1. (0001) surface of α-quartz (SiO2) with 9.7 geminal silanol groups per nm², C atom (in a molecule with no bond to the surface; bonded to 3 H and C; one of 2 alike) of intact adsorbed iPrOH, adsorption density 0.70 nm⁻²: PBEsol ΔSCF on r2SCAN+rVV10 geometries (remark: its lab check passed, but had no case like this) C 1s BE (vs. E_vac of the adsorbate-free surface, one-point calibration to experiment) 290.29 eV
2. AlN(0001) with its top Al layer fully capped by NH2 and NH3 in a 3:1 ratio, C atom (bonded to 3 H and C; one of 3 alike) of intact adsorbed AlEt3, adsorption density 1.00 nm⁻²: PBEsol ΔSCF on r2SCAN+rVV10 geometries (remark: its lab check passed, but had no case like this; the slab has an unscreened polarization field; the slab's own field lowers the top's lines by roughly 0.55 eV against the substrate's) C 1s BE (vs. E_vac of the adsorbate-free surface, one-point calibration to experiment) 288.24 eV
3. β-Si3N4 (0001) facet functionalized with OH at 6.0/nm² and NH at 6.0/nm², C atom (in C16H40N4Ta, which has no bond to the surface; bonded to 2 H, N and C; one of 6 alike) of reacted Ta(NtBu)(NEt2)3 (turned into C16H40N4Ta (with H from the slab, with no bond to the surface)), adsorption density 0.67 nm⁻²: r2SCAN ΔSCF on r2SCAN+rVV10 geometries (remark: its lab check passed, but had no case like this; the surface is metastable, as it has a lower form; other products may be lower) C 1s BE (vs. E_vac of the adsorbate-free surface, one-point calibration to experiment) 291.64 eV
4. pristine p(2×2)-reconstructed Ge(100) with buckled dimers, C atom (bonded to 3 H and N; one of 6 alike) of intact adsorbed ZrCp(NMe2)3, adsorption density 0.78 nm⁻²: HSE06 ΔSCF on r2SCAN+rVV10 geometries (remark: its lab check passed, but had no case like this) C 1s BE (vs. E_vac of the adsorbate-free surface, one-point calibration to experiment) 290.83 eV
5. Ru(0001), with a quarter layer of O in hcp hollows (2×2), C atom (bonded to 2 H, C and Zn; C-C 1.53 Å, C-Zn 1.97 Å) of intact adsorbed ZnEt2, coverage 0.57 per nm²: r2SCAN ΔSCF on r2SCAN+rVV10 geometries (remark: its lab check passed, but had no case like this; at best metastable, as a reacted form is lower) C 1s binding energy (referenced to the Fermi level, calibrated to one measured line) 283.03 eV
6. hydroxylated monoclinic ZrO2(-111), with 4.5 bridging OH per nm², C atom (bonded to 2 H, N and C; one of 4 alike) of intact adsorbed SiH2(NEt2)2, coverage 0.75 per nm²: HSE06 ΔSCF on r2SCAN+rVV10 geometries (remark: its lab check passed, but had no case like this; a bond of the surface opens) C 1s BE (vs. E_vac of the adsorbate-free surface, one-point calibration to experiment) 289.98 eV
7. hydroxylated α-Al2O3(0001), with 15.3 bridging OH per nm², C atom (in C2H5Ga; bonded to 3 H and C) of the adsorbed product of the step O-H* + O-GaEt2* → (O)2GaEt* + C2H6 (earlier: GaEt3 binds at O-H and loses Et as C2H6), coverage 0.73 per nm²: HSE06 ΔSCF on r2SCAN+rVV10 geometries (remark: its lab check passed, but had no case like this; the product may have lower forms) C 1s BE (vs. E_vac of the adsorbate-free surface, one-point calibration to experiment) 289.48 eV
8. bare Mo(110), C atom (bonded to O and S, and to 2 Mo of the surface) of intact adsorbed COS, coverage 0.89 per nm²: PBEsol ΔSCF on r2SCAN+rVV10 geometries (remark: its lab check passed, but had no case like this; partly dissociated, with a bond stretched by over 18%; at best metastable, as a reacted form is lower) C 1s binding energy (referenced to the Fermi level, calibrated to one measured line) 285.05 eV
9. clean Cu(100) surface, C atom (in C6H16NSi; bonded to H, N and 2 C; one of 2 alike) of reacted SiH3(NiPr2) (split into C6H16NSi (on Cu) and H (on Cu)), adsorption density 0.99 nm⁻²: RPBE ΔSCF on r2SCAN+rVV10 geometries (remark: its lab check passed, but had no case like this; other products may be lower; the hole is probably overscreened in this small cell) C 1s binding energy (referenced to the Fermi level, calibrated to one measured line) 285.59 eV
10. NH-terminated TiN(111) (1 ML of NH on the sites of the next N layer), C atom (bonded to 3 H and C; one of 2 alike) of intact adsorbed AlMe2(OiPr), adsorption density 1.08 nm⁻²: r2SCAN ΔSCF on r2SCAN+rVV10 geometries (remark: its lab check passed, but had no case like this; an idealized termination; the hole is probably overscreened in this small cell) C 1s binding energy (referenced to the Fermi level, calibrated to one measured line) 285.63 eV
11. pristine p(2×2)-reconstructed Si(100) with buckled dimers, C atom (in C4H10N; bonded to 2 H, N and C; one of 2 alike) of reacted SiH2(NEt2)2 (split into C4H12NSi (on Si) and C4H10N (on Si)), adsorption density 0.42 nm⁻²: PBEsol ΔSCF on r2SCAN+rVV10 geometries (remark: its lab check passed, but had no case like this; other products may be lower) C 1s BE (vs. E_vac of the adsorbate-free surface, one-point calibration to experiment) 290.46 eV
12. bare monoclinic-phase HfO2 (001) substrate, C atom (in C3H7O; bonded to 3 H and C; one of 2 alike) of reacted iPrOH (split into C3H7O (on Hf) and H (on O)), adsorption density 0.95 nm⁻²: r2SCAN ΔSCF on r2SCAN+rVV10 geometries (remark: its lab check passed, but had no case like this; the surface is metastable, as it has a lower form; other products may be lower) C 1s BE (vs. E_vac of the adsorbate-free surface, one-point calibration to experiment) 290.03 eV
13. bare W(110), C atom (bonded to 3 H and N; one of 2 alike) of intact adsorbed HNMe2, coverage 0.88 per nm²: RPBE ΔSCF on r2SCAN+rVV10 geometries (remark: its lab check passed, but had no case like this) C 1s binding energy (referenced to the Fermi level, calibrated to one measured line) 285.75 eV
14. clean anatase TiO2(101), C atom (bonded to 3 H and In; one of 3 alike) of intact adsorbed InMe3, adsorption density 0.86 nm⁻²: PBEsol ΔSCF on r2SCAN+rVV10 geometries (remark: its lab check passed, but had no case like this) C 1s BE (vs. E_vac of the adsorbate-free surface, one-point calibration to experiment) 288.39 eV
15. bare GaN(10-10), C atom (bonded to 2 H, C and Al, and to Ga of the surface) of intact adsorbed AlEt3, coverage 1.01 per nm²: PBEsol ΔSCF on r2SCAN+rVV10 geometries (remark: its lab check passed, but had no case like this; at best metastable, as a reacted form is lower) C 1s BE (vs. E_vac of the adsorbate-free surface, one-point calibration to experiment) 289.47 eV
16. adsorbate-free hexagonal La2O3(0001), C atom (bonded to O and 2 C, and to O of the surface) of intact adsorbed hexafluoroacetylacetone (enol), adsorption density 0.83 nm⁻²: HSE06 ΔSCF on r2SCAN+rVV10 geometries (remark: its lab check passed, but had no case like this; a little less sure, as it converged slowly) C 1s BE (vs. E_vac of the adsorbate-free surface, one-point calibration to experiment) 293.29 eV
17. adsorbate-free (100) surface of Si0.5Ge0.5 with p(2×2)-ordered tilted dimers, C atom (in C8H13Pt; bonded to H, 2 C and Pt) of reacted Pt(MeCp)Me3 (split into C8H13Pt (on Ge and Si) and CH3 (on Si)), adsorption density 0.82 nm⁻²: HSE06 ΔSCF on r2SCAN+rVV10 geometries (remark: its lab check passed, but had no case like this; one random arrangement of the alloy; other products may be lower; less sure, as electrons probably drifted into a level that the hole pulls down) C 1s BE (vs. E_vac of the adsorbate-free surface, one-point calibration to experiment) 289.36 eV
18. fluorinated w-ZnO(10-10), 11.9 F nm⁻², C atom (bonded to H and 2 O) of intact adsorbed HCOOH, adsorption density 0.75 nm⁻²: HSE06 ΔSCF on r2SCAN+rVV10 geometries (remark: its lab check passed, but had no case like this; the surface is metastable, as it has a lower form; at best metastable, as a reacted form is lower; less sure, as electrons probably drifted into a level that the hole pulls down) C 1s BE (vs. E_vac of the adsorbate-free surface, one-point calibration to experiment) 296.07 eV
19. bare (010) face of beta-Ga2O3, C atom (in C6H18HfN3; bonded to 3 H and N; 2.0 Å above the adsorbate-free surface's top heavy atom; one of 5 alike) of the adsorbed product of the step Hf(NMe2)4 → Hf(NMe2)3* + NMe2*, adsorption density 0.73 nm⁻²: PBEsol ΔSCF on r2SCAN+rVV10 geometries (remark: its lab check passed, but had no case like this; the surface is metastable, as it has a lower form; the product may have lower forms) C 1s BE (vs. E_vac of the adsorbate-free surface, one-point calibration to experiment) 291.45 eV
20. clean MgO(100), C atom (bonded to N and 3 C; one of 2 alike) of intact adsorbed SiH2(NHtBu)2, adsorption density 0.71 nm⁻²: r2SCAN ΔSCF on r2SCAN+rVV10 geometries (remark: its lab check passed, but had no case like this) C 1s BE (vs. E_vac of the adsorbate-free surface, one-point calibration to experiment) 290.56 eV
21. bare Ir(111), C atom (in C11H10Co2O5; bonded to O and Co; one of 3 alike) of the adsorbed product of the step CCTBA → CO* + C11H10Co2O5* (CCTBA dissociates at its Co-C bond), coverage 0.98 per nm²: PBEsol ΔSCF on r2SCAN+rVV10 geometries (remark: its lab check passed, but had no case like this; the product may have lower forms; a charge-transfer final state, so the main line may lie higher) C 1s binding energy (referenced to the Fermi level, calibrated to one measured line) 286.23 eV
22. clean (010) face of orthorhombic NiSi (Pnma, shortest axis b), C atom (bonded to H and 2 C, and to Si of the surface; one of 2 alike) of intact adsorbed CpH, adsorption density 0.89 nm⁻²: RPBE ΔSCF on r2SCAN+rVV10 geometries (remark: its lab check passed, but had no case like this; the thin slab distorts; the surface is metastable, as it has a lower form) C 1s binding energy (referenced to the Fermi level, calibrated to one measured line) 284.04 eV
23. clean Co(0001) surface, C atom (bonded to 3 H and N; one of 6 alike) of intact adsorbed SiH(NMe2)3, adsorption density 1.19 nm⁻²: RPBE ΔSCF on r2SCAN+rVV10 geometries (remark: its lab check passed, but had no case like this; at best metastable, as a reacted form is lower; the hole is probably overscreened in this small cell) C 1s binding energy (referenced to the Fermi level, calibrated to one measured line) 285.99 eV